DFT results

Task: estimate the DFT (PBEsol) result for diamond-cubic Si in Fd$\bar{3}$m, no. 227 (10 GPa).
Answer: enthalpy with the Pm$\bar{3}$m phase taken as zero -6.33 meV per atom

Task: estimate the rigid-ion Morse (force field) result for SnSrO$_3$ in Imma, no. 74 (7.5 GPa).
Answer: enthalpy with the Pm$\bar{3}$m phase taken as zero -8.00 meV per atom

Task: estimate the rigid-ion Morse (force field) result for cubic perovskite ZrBaO$_3$ (P = 8 GPa, relaxed from Amm2).
Answer: enthalpy with the Pm$\bar{3}$m phase taken as zero 0.00 meV per atom

Q: What does WC give for Te in P3$_2$21, no. 154 (4 GPa) (remark: doubtful: it includes the strain energy of another functional's geometry)?
A: The enthalpy with the Pm$\bar{3}$m phase taken as zero is -0.72 meV per atom.

Q: What does PET-OMat-S (machine-learned potential) give for CsHgBr3 in Amm2 (at 0.5 GPa)?
A: The enthalpy with the Pm$\bar{3}$m phase taken as zero is -0.62 meV per atom.

Task: estimate the RPBE result for NbSrO$_3$ in Imma, no. 74 (5 GPa) (remark: doubtful: it includes the strain energy of another functional's geometry).
Answer: enthalpy with the Pm$\bar{3}$m phase taken as zero -3.00 meV per atom

Task: estimate the SevenNet-l3i5 (machine-learned potential) result for LaAlO3 in I4/mcm (at 9 GPa).
Answer: enthalpy with the Pm$\bar{3}$m phase taken as zero -3.09 meV per atom

Q: What does PBEsol0 give for HfPbO$_3$ in P4mm, no. 99 (4 GPa) (remark: doubtful: it includes the strain energy of another functional's geometry)?
A: The enthalpy with the Pm$\bar{3}$m phase taken as zero is -30.14 meV per atom.